{"formula": "m-HfO₂(001), aminated, with bridging NH₂ and bridging OH densities of 3.8 and 3.8 per nm² respectively", "case": "band of the symmetric N-H stretch of weakly hydrogen-bonded NH2 bonded to two Hf (one mode per cell) at the reacting site after the step N-H* + MoO2Cl2 → N-MoO2Cl* + HCl, in-plane cell area of 1.1 nm²", "xc": "r²SCAN+rVV10", "remark": "not checked against measurements; the product may have lower forms", "infrared intensity per cell for polarization perpendicular to the surface [km/mol]": 9.6}
{"formula": "WC", "sg": "No. 187", "case": "Br in an interstitial position (Brᵢ), lowest-energy site, Br kicks out C and occupies its site, Br coordinated by 6 W and 9 C, host C displaced off-lattice", "xc": "r²SCAN", "d_min(Br-W) [Å]": 2.38, "d_min(Br-C) [Å]": 2.82, "d(Br–V_C) with the vacancy at the nearest ideal C site [Å]": 0.07}